Formula  Symmetry  Functional  Result
Ca2MnNb2O8  C2/c  r2SCAN+U  mean Bader charge (Ca) 1.58 e; mean Bader charge (Mn) 1.60 e; mean Bader charge (Nb) 2.80 e; mean Bader charge (O) -1.30 e
Ca2Pt4Al3Sn  P-4m2, tetragonal  DFT-r2SCAN  resistivity times mean free path along worst axis 30.4 ×10⁻¹⁶ Ω m²